Relaxed structures from a DFT study of S on Sb's site at the Sb core of the 90° Shockley partial in GaSb (F-43m)

They can include metastable forms and reference structures, such as a clean host or a free molecule. Learned potentials proposed many of the starting structures, and made any amorphous part.

The defect in the dipole's cell (Ga288SSb287, charge -3), relaxed in r2SCAN:
576
Lattice="21.2393 -21.3152 0.0118 23.7565 21.3152 -0.032 0 0 17.3492" pbc="T T T"
Sb 22.113 -18.215 0.021
Ga 24.585 -17.311 0.018
Sb 16.943 -14.683 0.011
Sb 24.483 -14.653 0.012
Ga 19.452 -13.777 0.014
Ga 26.948 -13.711 0.004
Sb 11.874 -11.142 0.014
Sb 19.431 -11.11 0.012
Sb 26.921 -11.069 0.001
Ga 21.941 -10.218 0.008
Sb 21.981 -7.557 0.01
Ga 16.977 -6.661 0.003
Ga 24.489 -6.657 0.006
Ga 31.926 -6.67 0.001
Ga 9.307 -6.631 0.018
Sb 39.217 -4.098 0.029
Sb 9.218 -3.964 0.022
Sb 17.103 -3.996 0
Sb 24.611 -4 0.01
Sb 32.006 -4.032 0.003
Ga 34.493 -3.173 0.023
Ga 4.157 -3.107 0.021
Ga 19.656 -3.116 0.008
Ga 27.121 -3.093 0.007
Sb 20.007 -0.467 0.01
Sb 41.34 -0.487 0.002
Sb 27.439 -0.447 0.003
Ga 1.245 0.441 0.043
Ga 22.526 0.446 0.003
Ga 29.977 0.434 -0.01
Sb 38.288 2.963 -0.005
Sb 22.847 3.096 0.005
Sb 30.403 3.073 0
Sb 15.511 3.238 0.002
Ga 33.027 3.84 -0.001
Ga 25.375 3.998 0.011
Ga 40.77 3.963 -0.017
Ga 17.991 4.056 0.004
Sb 33.076 6.551 -0.011
Sb 18.063 6.689 0
Sb 25.498 6.658 0.002
Ga 28.023 7.539 0.007
Ga 35.608 7.463 -0.011
Ga 20.55 7.563 -0.003
Sb 20.575 10.208 -0.004
Sb 28.062 10.205 -0.001
Ga 15.605 11.082 -0.006
Ga 23.064 11.105 -0.008
Ga 30.583 11.084 0.006
Sb 15.575 13.716 0.003
Sb 23.029 13.758 -0.01
Sb 30.559 13.757 -0.006
Ga 18.054 14.59 0
Ga 25.519 14.652 -0.011
Sb 25.421 17.309 -0.015
Ga 20.409 18.178 -0.005
Sb 3.788 -0.45 0.105
Ga 38.798 0.299 0.056
Ga 8.605 0.431 0.081
Ga 14.942 0.678 0.35
Ga 12.655 0.668 1.347
Sb 13.229 -3.871 2.006
Sb 11.87 3.161 2.026
Sb 30.63 -11.077 2.141
Ga 13.173 -6.564 2.095
Ga 15.857 -3.053 2.147
Sb 31.172 -0.472 2.145
Ga 7.026 4.062 2.125
Ga 14.28 4.157 2.134
Ga 9.414 7.611 2.096
Sb 18.358 -18.218 2.176
Ga 20.845 -17.311 2.184
Sb 20.738 -14.654 2.178
Sb 28.188 -14.613 2.155
Ga 15.641 -13.819 2.181
Ga 23.23 -13.762 2.176
Sb 15.647 -11.126 2.172
Sb 23.197 -11.104 2.173
Ga 10.623 -10.191 2.186
Ga 18.168 -10.22 2.183
Ga 25.687 -10.197 2.173
Ga 33.129 -10.245 2.152
Sb 33.124 -7.621 2.154
Sb 10.637 -7.486 2.179
Sb 18.211 -7.545 2.19
Sb 25.722 -7.546 2.171
Ga 20.739 -6.664 2.183
Ga 28.218 -6.654 2.16
Ga 35.592 -6.729 2.199
Sb 35.599 -4.109 2.23
Sb 5.466 -3.974 2.199
Sb 20.867 -4.001 2.192
Sb 28.332 -4.005 2.162
Ga 23.397 -3.099 2.181
Ga 30.828 -3.106 2.168
Ga 38.033 -3.109 2.188
Ga 7.971 -3.024 2.235
Sb 37.483 -0.537 2.182
Sb 16.407 -0.434 2.249
Sb 23.698 -0.447 2.195
Ga 33.83 0.255 2.198
Ga 18.901 0.44 2.211
Ga 42.537 0.446 2.153
Ga 26.238 0.456 2.178
Sb 34.308 2.936 2.176
Sb 4.592 3.102 2.175
Sb 19.142 3.098 2.175
Sb 26.618 3.102 2.178
Ga 36.921 3.808 2.156
Ga 21.64 3.994 2.177
Ga 29.191 3.966 2.193
Sb 36.884 6.528 2.154
Sb 29.285 6.639 2.174
Sb 21.761 6.651 2.167
Sb 14.345 6.768 2.163
Ga 31.844 7.469 2.181
Ga 16.84 7.577 2.163
Ga 24.262 7.554 2.17
Sb 16.848 10.209 2.161
Sb 24.306 10.214 2.165
Sb 31.869 10.173 2.166
Ga 19.333 11.084 2.166
Ga 26.812 11.111 2.166
Sb 19.299 13.722 2.167
Sb 26.792 13.774 2.162
Ga 21.769 14.635 2.159
Ga 29.302 14.674 2.167
Sb 21.672 17.282 2.156
Ga 24.135 18.19 2.153
Sb 23.803 20.848 2.166
Ga 5.094 0.458 2.257
Sb 7.686 -0.358 2.42
Sb 12.664 -0.382 3.876
Ga 12.081 -2.981 4.229
Ga 38.858 0.403 4.201
Ga 10.665 4.12 4.225
Sb 10.652 6.749 4.249
Sb 16.971 -14.663 4.345
Sb 24.475 -14.656 4.346
Ga 19.475 -13.768 4.348
Ga 26.953 -13.759 4.338
Sb 19.447 -11.106 4.345
Sb 26.909 -11.112 4.337
Ga 14.389 -10.178 4.33
Ga 21.954 -10.216 4.343
Ga 29.39 -10.229 4.318
Sb 21.995 -7.557 4.343
Sb 29.393 -7.599 4.329
Sb 14.41 -7.48 4.305
Ga 31.888 -6.791 4.321
Ga 24.499 -6.652 4.34
Sb 31.907 -4.18 4.322
Sb 39.236 -4.065 4.338
Sb 24.629 -3.998 4.34
Ga 27.14 -3.099 4.332
Sb 27.445 -0.453 4.339
Sb 41.384 -0.467 4.33
Ga 29.983 0.381 4.331
Ga 1.26 0.454 4.344
Sb 38.334 3.046 4.321
Sb 15.425 3.104 4.279
Sb 22.858 3.098 4.346
Sb 8.2 3.233 4.33
Ga 17.913 3.987 4.333
Ga 25.387 4.002 4.343
Ga 40.825 3.989 4.314
Sb 18.028 6.642 4.33
Sb 25.512 6.667 4.336
Ga 20.521 7.528 4.333
Ga 35.627 7.476 4.323
Ga 13.124 7.621 4.331
Ga 28.038 7.559 4.334
Sb 13.119 10.243 4.33
Sb 20.561 10.177 4.329
Sb 28.088 10.232 4.33
Ga 15.619 11.07 4.335
Ga 23.047 11.089 4.331
Ga 30.62 11.121 4.33
Sb 15.6 13.695 4.337
Sb 23.018 13.744 4.328
Sb 30.626 13.816 4.326
Ga 18.063 14.613 4.334
Ga 25.506 14.64 4.327
Sb 25.401 17.296 4.325
Ga 20.435 18.191 4.327
Sb 22.114 -18.209 4.355
Ga 24.589 -17.308 4.355
Sb 11.881 -11.132 4.351
Ga 16.955 -6.618 4.357
Ga 9.392 -6.514 4.357
Sb 17.045 -3.943 4.37
Sb 9.418 -3.799 4.362
Ga 34.347 -3.259 4.401
Ga 4.126 -3.117 4.355
Ga 19.62 -3.093 4.358
Sb 3.771 -0.457 4.36
Sb 19.97 -0.445 4.441
Ga 15.148 0.429 4.396
Ga 22.515 0.448 4.392
Sb 30.449 3.03 4.355
Ga 33.087 3.817 4.372
Sb 33.1 6.536 4.367
Sb 33.93 -0.665 4.738
Ga 8.793 0.666 4.696
Ga 11.074 0.658 5.7
Sb 31.327 -0.598 6.38
Sb 37.795 -0.487 6.425
Sb 11.813 3.151 6.374
Ga 9.424 7.59 6.44
Sb 18.359 -18.213 6.528
Ga 20.849 -17.314 6.53
Sb 20.739 -14.655 6.523
Sb 28.184 -14.606 6.524
Ga 15.694 -13.766 6.511
Ga 23.232 -13.766 6.52
Sb 15.671 -11.09 6.496
Sb 23.193 -11.108 6.516
Sb 30.633 -11.088 6.483
Ga 10.625 -10.192 6.52
Ga 18.191 -10.208 6.512
Ga 25.683 -10.206 6.505
Ga 33.12 -10.222 6.511
Sb 25.712 -7.557 6.51
Sb 33.118 -7.599 6.512
Sb 10.636 -7.49 6.524
Sb 18.231 -7.543 6.508
Ga 35.613 -6.776 6.524
Ga 20.756 -6.662 6.511
Ga 28.206 -6.676 6.5
Ga 13.169 -6.567 6.496
Sb 35.59 -4.156 6.535
Sb 5.438 -4.005 6.512
Sb 20.885 -4.004 6.509
Sb 28.298 -4.035 6.508
Sb 13.216 -3.872 6.485
Ga 30.783 -3.169 6.471
Ga 37.997 -3.153 6.487
Ga 7.931 -3.053 6.511
Ga 23.416 -3.102 6.51
Sb 23.763 -0.455 6.53
Ga 26.286 0.458 6.518
Ga 42.581 0.456 6.491
Sb 4.586 3.115 6.518
Sb 19.111 3.088 6.508
Sb 26.627 3.108 6.509
Ga 37.042 3.949 6.505
Ga 14.297 4.018 6.464
Ga 21.623 3.982 6.504
Ga 29.191 3.983 6.491
Ga 7.032 4.073 6.526
Sb 21.751 6.642 6.502
Sb 36.945 6.624 6.496
Sb 14.323 6.67 6.482
Sb 29.284 6.651 6.502
Ga 16.812 7.539 6.497
Ga 24.254 7.545 6.498
Ga 31.836 7.493 6.512
Sb 16.839 10.18 6.503
Sb 24.3 10.204 6.497
Sb 31.866 10.188 6.504
Ga 19.327 11.063 6.495
Ga 26.805 11.098 6.495
Sb 19.305 13.705 6.488
Sb 26.78 13.758 6.493
Ga 21.773 14.636 6.498
Ga 29.286 14.65 6.485
Sb 21.684 17.29 6.495
Ga 24.149 18.201 6.5
Sb 23.868 20.867 6.513
Ga 15.808 -3.012 6.562
Sb 7.342 -0.434 6.619
Ga 18.659 0.447 6.595
Ga 4.861 0.451 6.571
Sb 34.525 3.003 6.565
Sb 16.058 -0.349 6.747
Ga 35.308 0.42 6.708
Sb 11.074 -0.412 8.207
Sb 14.444 -7.532 8.643
Sb 39.231 -4.101 8.634
Ga 11.714 -3.008 8.555
Ga 30.12 0.418 8.58
Ga 38.912 0.408 8.61
Sb 30.459 3.069 8.647
Ga 10.679 4.099 8.563
Sb 10.643 6.728 8.61
Ga 13.126 7.581 8.648
Ga 18.067 14.579 8.649
Sb 22.115 -18.211 8.706
Ga 24.587 -17.309 8.698
Sb 16.965 -14.657 8.69
Sb 24.484 -14.651 8.69
Ga 19.472 -13.763 8.694
Ga 26.95 -13.71 8.682
Sb 11.879 -11.127 8.694
Sb 19.441 -11.098 8.689
Sb 26.922 -11.069 8.677
Ga 14.4 -10.215 8.671
Ga 21.95 -10.21 8.686
Ga 29.413 -10.19 8.653
Sb 21.988 -7.55 8.688
Sb 29.437 -7.548 8.667
Ga 16.981 -6.656 8.68
Ga 24.497 -6.653 8.683
Ga 31.93 -6.677 8.68
Ga 9.308 -6.63 8.692
Sb 9.218 -3.962 8.698
Sb 17.105 -3.993 8.675
Sb 24.62 -3.995 8.687
Sb 31.978 -4.036 8.671
Ga 4.162 -3.106 8.701
Ga 19.658 -3.113 8.682
Ga 27.133 -3.091 8.672
Sb 20.008 -0.465 8.682
Sb 27.529 -0.452 8.658
Sb 41.409 -0.472 8.663
Ga 22.527 0.447 8.672
Sb 38.337 3.038 8.684
Sb 8.263 3.113 8.664
Sb 22.846 3.097 8.673
Sb 15.508 3.237 8.675
Ga 33.089 3.822 8.707
Ga 25.373 4.001 8.665
Ga 40.83 3.994 8.678
Ga 17.986 4.058 8.675
Sb 33.1 6.542 8.677
Sb 18.06 6.69 8.668
Sb 25.495 6.661 8.669
Ga 28.019 7.544 8.664
Ga 35.624 7.483 8.665
Ga 20.547 7.562 8.669
Sb 13.12 10.211 8.656
Sb 20.576 10.206 8.668
Sb 28.062 10.209 8.666
Ga 15.613 11.059 8.675
Ga 23.064 11.105 8.667
Ga 30.582 11.092 8.664
Sb 15.592 13.69 8.691
Sb 23.032 13.757 8.667
Sb 30.559 13.762 8.661
Ga 25.523 14.653 8.667
Sb 25.427 17.309 8.668
Ga 20.424 18.179 8.658
Ga 34.494 -3.278 8.754
Sb 3.801 -0.448 8.801
Ga 1.265 0.449 8.755
Ga 8.603 0.432 8.759
Ga 14.939 0.677 9.024
Sb 35.024 -0.7 9.146
Ga 12.653 0.666 10.022
Sb 37.59 -0.658 10.627
Sb 13.229 -3.87 10.681
Sb 11.869 3.159 10.701
Sb 28.189 -14.611 10.833
Sb 30.628 -11.075 10.821
Ga 33.123 -10.245 10.838
Sb 33.114 -7.616 10.845
Sb 25.725 -7.544 10.85
Ga 28.222 -6.653 10.838
Ga 13.174 -6.562 10.773
Sb 28.32 -4.002 10.842
Ga 38.037 -3.258 10.817
Ga 15.857 -3.052 10.822
Ga 26.258 0.457 10.813
Sb 19.14 3.1 10.846
Sb 26.613 3.105 10.829
Ga 21.639 3.996 10.846
Ga 29.179 3.974 10.818
Ga 7.027 4.063 10.804
Ga 14.28 4.154 10.809
Sb 36.871 6.521 10.833
Sb 29.28 6.647 10.826
Sb 21.759 6.653 10.84
Sb 14.347 6.764 10.839
Ga 31.827 7.508 10.828
Ga 9.414 7.611 10.775
Ga 16.845 7.563 10.839
Ga 24.261 7.555 10.839
Sb 16.857 10.191 10.839
Sb 24.306 10.214 10.838
Sb 31.862 10.199 10.828
Ga 19.335 11.083 10.836
Ga 26.812 11.11 10.837
Sb 19.3 13.724 10.832
Sb 26.793 13.773 10.838
Ga 21.771 14.634 10.834
Ga 29.302 14.674 10.839
Sb 21.667 17.284 10.829
Ga 24.132 18.191 10.832
Sb 18.366 -18.217 10.875
Ga 20.855 -17.309 10.874
Sb 20.738 -14.654 10.862
Ga 15.638 -13.83 10.86
Ga 23.232 -13.76 10.856
Sb 15.643 -11.134 10.851
Sb 23.199 -11.103 10.852
Ga 10.624 -10.185 10.864
Ga 18.165 -10.226 10.86
Ga 25.69 -10.195 10.851
Sb 10.637 -7.482 10.855
Sb 18.209 -7.549 10.867
Ga 35.605 -6.812 10.902
Ga 20.737 -6.666 10.858
Sb 35.6 -4.191 10.941
Sb 5.467 -3.974 10.877
Sb 20.866 -4.002 10.867
Ga 23.396 -3.098 10.854
Ga 30.82 -3.129 10.85
Ga 7.972 -3.024 10.912
Sb 31.119 -0.485 10.86
Sb 16.406 -0.435 10.921
Sb 23.709 -0.447 10.854
Ga 18.898 0.442 10.88
Ga 42.495 0.444 10.872
Ga 5.102 0.459 10.947
Sb 4.595 3.102 10.855
Ga 36.91 3.796 10.854
Sb 23.776 20.848 10.861
Sb 34.269 2.922 10.954
Sb 7.691 -0.358 11.102
Ga 33.641 0.282 11.149
Sb 12.667 -0.382 12.551
Ga 12.082 -2.98 12.904
Ga 10.667 4.116 12.901
Sb 10.652 6.745 12.925
Sb 22.124 -18.208 13.038
Ga 24.598 -17.3 13.035
Sb 16.939 -14.7 13.027
Sb 24.484 -14.646 13.024
Ga 19.451 -13.79 13.029
Ga 26.962 -13.741 13.015
Sb 11.877 -11.138 13.028
Sb 19.434 -11.123 13.022
Sb 26.927 -11.089 13.014
Ga 14.383 -10.185 13.009
Ga 21.944 -10.225 13.02
Ga 29.411 -10.188 12.996
Sb 21.989 -7.564 13.019
Sb 14.408 -7.485 12.981
Sb 29.432 -7.545 13.008
Ga 24.494 -6.653 13.016
Ga 31.93 -6.694 13.014
Ga 16.951 -6.622 13.033
Ga 9.393 -6.512 13.033
Sb 39.232 -4.088 13.021
Sb 24.623 -3.998 13.015
Sb 31.966 -4.048 13.024
Sb 17.042 -3.947 13.044
Sb 9.42 -3.799 13.039
Ga 4.122 -3.12 13.032
Ga 19.615 -3.095 13.031
Ga 27.134 -3.093 13.014
Sb 3.76 -0.46 13.039
Sb 41.189 -0.49 12.973
Sb 27.414 -0.441 13.004
Ga 38.542 0.326 13.036
Ga 1.244 0.45 13.031
Ga 29.924 0.466 13.007
Sb 38.275 2.995 13.011
Sb 15.429 3.103 12.953
Sb 22.856 3.098 13.013
Sb 30.389 3.098 13.014
Sb 8.203 3.23 13.006
Ga 40.791 3.947 13.005
Ga 17.918 3.984 13.009
Ga 25.385 4.002 13.005
Sb 18.032 6.638 13.009
Sb 33.062 6.617 13.019
Sb 25.509 6.666 13.004
Ga 20.523 7.532 13.009
Ga 35.615 7.468 13.009
Ga 13.125 7.612 13.006
Ga 28.036 7.556 13
Sb 13.119 10.233 13.007
Sb 20.559 10.184 13.006
Sb 28.087 10.23 13
Ga 15.625 11.032 13.016
Ga 23.048 11.089 13.007
Ga 30.613 11.132 13
Sb 15.614 13.65 13.032
Sb 23.015 13.744 13.005
Sb 30.625 13.822 12.999
Ga 18.064 14.593 13.005
Ga 25.504 14.637 13.003
Sb 25.395 17.293 13.002
Ga 20.42 18.19 12.995
Ga 34.418 -3.113 13.065
S 34.573 -0.732 13.066
Sb 19.967 -0.445 13.108
Ga 15.151 0.428 13.07
Ga 22.512 0.448 13.051
Ga 32.987 3.942 13.058
Ga 8.801 0.665 13.374
Ga 11.079 0.658 14.377
Sb 11.818 3.15 15.049
Sb 31.117 -0.485 15.144
Ga 33.708 0.183 15.107
Ga 42.457 0.419 15.146
Sb 34.255 2.881 15.146
Ga 14.302 4.015 15.139
Ga 9.424 7.591 15.113
Sb 18.342 -18.234 15.204
Ga 20.835 -17.326 15.202
Sb 20.729 -14.665 15.198
Sb 28.186 -14.604 15.198
Ga 15.625 -13.839 15.19
Ga 23.225 -13.768 15.193
Sb 15.639 -11.143 15.17
Sb 23.194 -11.108 15.19
Sb 30.633 -11.086 15.157
Ga 10.622 -10.192 15.196
Ga 18.162 -10.24 15.187
Ga 25.685 -10.198 15.179
Ga 33.117 -10.223 15.18
Sb 18.215 -7.567 15.181
Sb 33.114 -7.598 15.186
Sb 10.635 -7.49 15.198
Sb 25.719 -7.546 15.184
Ga 35.594 -6.758 15.17
Ga 20.741 -6.676 15.185
Ga 28.215 -6.65 15.177
Ga 13.168 -6.568 15.17
Sb 35.614 -4.137 15.192
Sb 5.438 -4.01 15.187
Sb 20.873 -4.015 15.182
Sb 28.313 -4.002 15.187
Sb 13.217 -3.873 15.16
Ga 38.051 -3.176 15.203
Ga 7.93 -3.054 15.185
Ga 23.404 -3.109 15.184
Ga 30.808 -3.12 15.194
Ga 15.808 -3.012 15.237
Sb 23.738 -0.459 15.197
Ga 4.866 0.45 15.239
Ga 26.249 0.466 15.187
Sb 4.593 3.114 15.192
Sb 19.116 3.088 15.185
Sb 26.601 3.113 15.185
Ga 36.881 3.767 15.186
Ga 21.63 3.981 15.179
Ga 29.153 3.997 15.19
Ga 7.036 4.074 15.2
Sb 36.866 6.501 15.173
Sb 21.754 6.643 15.177
Sb 14.327 6.665 15.156
Sb 29.271 6.663 15.18
Ga 16.816 7.532 15.178
Ga 24.259 7.54 15.175
Ga 31.814 7.527 15.193
Sb 16.844 10.171 15.189
Sb 24.302 10.201 15.173
Sb 31.855 10.21 15.178
Ga 19.326 11.071 15.175
Ga 26.808 11.091 15.172
Sb 19.294 13.715 15.178
Sb 26.78 13.753 15.168
Ga 21.764 14.639 15.172
Ga 29.286 14.645 15.164
Sb 21.663 17.292 15.172
Ga 24.13 18.201 15.17
Sb 23.79 20.861 15.164
Sb 37.507 -0.612 15.291
Sb 7.345 -0.437 15.29
Ga 18.663 0.446 15.269
Sb 16.061 -0.35 15.422
Sb 11.077 -0.413 16.881
Ga 11.714 -3.009 17.23
Ga 10.681 4.099 17.236
Ga 14.392 -10.225 17.342
Ga 29.411 -10.187 17.325
Sb 14.441 -7.54 17.315
Sb 29.435 -7.545 17.34
Sb 35.012 -0.596 17.272
Sb 8.266 3.112 17.337
Sb 10.644 6.728 17.281
Ga 13.127 7.58 17.318
Sb 13.122 10.209 17.322
